| compound | system | method | nearest Mo neighbor distance of the Cl solute [Å] | Bader charge of solute Cl [e] | V_Voronoi of the Cl solute [Å³] |
|---|---|---|---|---|---|
| Mo (bcc) grain boundary (Σ3, twist, (110) plane) with Cl solute | most stable site, solute coverage of 1 atom per 0.84 nm² | r²SCAN | 2.44 | -0.80 | 15.9 |